DFT results

At the r²SCAN+rVV10 level, the (110) surface of AgIn5 (space group P4/mmm) (6.9 Å film) (remark: doubtful) shows a mean density of states in a window of roughly ±0.2 eV centred on EF of 0.293 states/eV per atom.
According to WC, Au1 Ba1 Sn1(11-20) (space group P-6m2) (slab thickness = 12.2 Å) has a mean density of states in a window of roughly ±0.2 eV centred on EF of 0.597 states/eV per atom.
At the r²SCAN level, Ag2 As1 Ba1 Bi1(100) (space group P4/nmm) (slab thickness = 4.7 Å) (remark: doubtful) shows a mean density of states in a window of roughly ±0.2 eV centred on EF of 0.168 states/eV per atom.
At the HSE06 level, a thin (100)-oriented layer of Ag1 Ba1 Sb1 (about 7 Å thick, orientation given in the ordered crystal's axes, with gold in place of the outermost silver) shows a mean density of states in a window of roughly ±0.2 eV centred on EF of 0.475 states/eV per atom.
At the SCAN+rVV10 level, Hf1 Mo2 Ta6(001) (space group C2/m) (slab thickness = 9.4 Å) shows a mean density of states in a window of roughly ±0.2 eV centred on EF of 0.871 states/eV per atom.
According to mBEEF, the (110) surface of NiCu3 (space group P4/mmm) (7.1 Å film) has a mean density of states in a window of roughly ±0.2 eV centred on EF of 0.527 states/eV per atom.
According to GGA-PBEsol, Hf1 Nb2 Sb1(001) (space group Cmcm) (slab thickness = 7.1 Å) has a mean density of states in a window of roughly ±0.2 eV centred on EF of 0.961 states/eV per atom.
According to vdW-DF-cx, Sc6 Se1 Te2(010) (space group C2/m) (slab thickness = 7.6 Å) has a mean density of states in a window of roughly ±0.2 eV centred on EF of 1.138 states/eV per atom.